Computed values

Calculations on PtSbSe in P213, no. 198 (crystal structure from r2SCAN) with HSE06 hybrid DFT yield a G/A (ballistic) across (001) of 0.345 ×10¹⁵ S/m², a G/A (ballistic) across (110) of 0.326 ×10¹⁵ S/m² and a G/A (ballistic) across (111) of 0.330 ×10¹⁵ S/m².